DFT results

Task: estimate the r2SCAN+rVV10//rev-vdW-DF2 result for the reaction N2H4* → 2 NH2* on Mo(110) precovered with 2.7 CH2CHCH2 per nm² (1.12 nm² cell) (remark: the same calculation in rev-vdW-DF2 missed its lab check on clean surfaces' barriers).
Answer: barrier height from the adsorbed reactant to the transition state 0.22 eV, reverse activation barrier from the separately adsorbed products 3.41 eV and ΔΔE_TS (covered − clean, each vs. gas phase) 0.53 eV

Q: What does LAK on r2SCAN geometries give for an O atom (bonded to 3 In at 2.10 to 2.19 Å) in In-Ga-Zn oxide (amorphous, 5:1:3 metal atomic ratio) (undefected host, quenched structure no. 2) (remark: such values missed their lab check; a learned potential made the glass)?
A: The ¹⁷O quadrupolar coupling constant C_Q is 2.79 MHz.

Q: What does HSE give for the vanadium interstitial in zinc-blende Si0.5Ge0.5 (ordered alloy, total magnetic moment 2 μB for q = +1 and 1 μB for q = 0, metastable configuration for q = +1) (remark: a lower electronic state was found; the spin is unsure; such energies were too low in their lab check)?
A: The vertical photoluminescence energy for electron capture at charge +1 is 0.08 eV, the E_opt (vertical), electron photoionization to the conduction band from charge 0 is 0.29 eV, the vertical emission energy for radiative capture of a hole by the defect in charge state 0 is 0.80 eV and the vertical photoionisation energy for hole release from charge state +1 is 1.01 eV.

Task: estimate the rev-vdW-DF2 result for the reaction (EtCp)* → cyclo[C(CHCH3)CHCHCHCH]* + H* on Si-terminated NiSi2(111) (remark: this method missed its lab check).
Answer: barrier height from the adsorbed reactant to the transition state 0.75 eV

Q: What does r2SCAN+rVV10//rev-vdW-DF2 give for the surface reaction AlH2(acac)(ads) → AlH2(ads) + acac(ads) on Al/Rh-terminated RhAl(110) (acac: acetylacetonate) (remark: this method puts whole depositions too far uphill)?
A: The reaction energy with each species adsorbed separately is 1.64 eV.

Task: estimate the r2SCAN with semicore states result for an O atom (bonded to 2 In and 1 Zn at 1.95 to 2.12 Å) in In-Ga-Zn oxide (amorphous, 3:1:1 metal atomic ratio) (undefected host, quenched structure no. 4) (remark: such values missed their lab check; a learned potential made the glass).
Answer: ¹⁷O quadrupolar coupling constant C_Q 5.04 MHz

Q: What does LC-ωPBE-D3(BJ)/SMD//B3LYP-D4 give for the aqueous oxidation of the Si-Ge bond of SiH(GeH3)(OH)-GeH3 (a cluster model of SiGe) by peracetic acid (3 further explicit waters, etchant at 1 mol/L, multistep oxidation) (remark: this method missed its lab check; ωB97M-V's barriers for Ge and SiGe are far above those from measured etch rates)?
A: The Gibbs free energy barrier at 25 °C (largest rise from the reactants or any preceding minimum) is 97.3 kJ mol⁻¹ and the base-10 logarithm of the per-bond Eyring rate in s⁻¹ at 25 °C and an etchant concentration of 1 mol L⁻¹ is -4.3.

Q: What does RPBE-D3//r2SCAN+rVV10 give for AlMe2Cl adsorbed on α-quartz SiO2(0001) with 9.7 F per nm² (molecular adsorption, coverage 0.70 nm⁻²) (remark: not checked against measurements; counts from the monomer, though the vapour can be largely dimers; at best metastable, as a reacted form is lower in r2SCAN+rVV10)?
A: The binding energy to the surface (negative if bound) is -0.36 eV.

Task: estimate the r2SCAN+rVV10 result for a freestanding (011)-oriented nonpolar Pbcn ZrO2 thin film with a thickness of 8 cation layers (2 adsorbed H2O per face per 38 Å² surface unit cell, indices based on a 5.0 × 5.6 × 5.2 Å unit cell) (remark: not checked against measurements; the Pbcn crystal isn't quite a minimum; it may have no barrier to the lower form; only metastable).
Answer: avg. cation Bader charge, cation layer no. 1 from surface, avg. of both faces 2.68 e, avg. cation Bader charge, cation layer no. 2 from surface, avg. of both faces 2.69 e, avg. cation Bader charge, cation layer no. 3 from surface, avg. of both faces 2.67 e and avg. cation Bader charge, cation layer no. 4 from surface, avg. of both faces 2.69 e

Q: What does rev-vdW-DF2 give for the reaction Ni(C2H5)Cl* → NiCl* + C2H5* on Ni(111)?
A: The length of the breaking Ni-C bond in the transition state is 2.72 Å, the imaginary frequency of the transition state (magnitude, rigid slab) is 37 cm^-1, the Bader charge on the adsorbate in the transition state (net) is -0.32 e and the E_ZPE(TS) − E_ZPE(IS) is -0.01 eV.

Q: What does transition-state theory on PBE0-D3(BJ) on r2SCAN+rVV10 geometries give for one H2O molecule in organosilicate glass (SiCOH) with CH2 as a quarter of its bridges (modelled as Si32C16O48H32) (remark: not checked against measurements; the glass is a bond-switching model; uncertain by an order of magnitude or more; a real film may be far more permeable)?
A: The log₁₀[P/(mol m⁻¹ s⁻¹ Pa⁻¹)] for the dilute gas at 200 °C, 5-cell median is -16.4 and the log₁₀[P/(mol m⁻¹ s⁻¹ Pa⁻¹)] for the dilute gas at 400 °C, 5-cell median is -15.9.

Q: What does B2GP-PLYP-D3(BJ)//ωB97X-D3(BJ) give for dissociative electron attachment to gas-phase MoCl3I yielding MoCl3⁻ + I (remark: not checked against measurements)?
A: The thermochemical reaction threshold ΔE(0 K) is -0.03 eV.

Q: What does a collision-limit estimate on r2SCAN-D4//PBE0-D3(BJ) with Lindemann falloff give for the gas-phase reaction Si(CH3)3(OC(CH3)(CHC(CH3)(O))) → Si(CH3)3(OC(CH3)(CHCO)) + CH3 (remark: not checked against measurements)?
A: The upper bound on the rate constant as log10(k/s⁻¹), 300 °C, 100 Pa N2 is -10.4.

Q: What does r2SCAN+rVV10 give for a freestanding (111)-oriented nonpolar Pbcn Hf0.5Zr0.5O2 thin film with a thickness of 5 cation layers (bare slab biaxially strained by +1.5%, Hf and Zr on alternating cation planes, indices based on a 4.9 × 5.7 × 5.2 Å unit cell) (remark: not checked against measurements)?
A: The mean QTAIM charge of the cations in cation plane 1 from the surface with the higher vacuum level is 2.62 e, the mean QTAIM charge of the cations in cation plane 2 from the surface with the higher vacuum level is 2.68 e, the mean QTAIM charge of the cations in cation plane 3 from the surface with the higher vacuum level is 2.68 e, the mean QTAIM charge of the cations in cation plane 4 from the surface with the higher vacuum level is 2.68 e and the mean QTAIM charge of the cations in cation plane 5 from the surface with the higher vacuum level is 2.62 e.

Q: What does LAK on r2SCAN geometries give for rhombohedral InGaZnO4 (R3m) with Ce substituting for 11.1% of the Ga (1.4×10²¹ dopants per cm³) (Ga and Zn on separate crystal planes, periodically arranged neutral dopants, cell fixed to the undoped r2SCAN one, spin-orbit interaction omitted) (remark: the same calculation in HSE06 missed its lab check; dopant states pin the Fermi level, so the carrier count is an estimate)?
A: The rigid-band optical mass m*_opt along c of the undoped crystal at matched electron density is 0.324 m_0 and the conductivity effective mass perpendicular to c (pristine host, rigid-band model, same electron density) is 0.325 m_0.

Task: estimate the r2SCAN with semicore states result for an O atom (bonded to 1 In and 2 Zn at 1.83 to 2.04 Å) in In-Ga-Zn oxide (amorphous, 1:1:2 metal atomic ratio) (undefected host, quenched structure no. 6) (remark: such values missed their lab check; a learned potential made the glass).
Answer: ¹⁷O quadrupolar coupling constant C_Q 4.94 MHz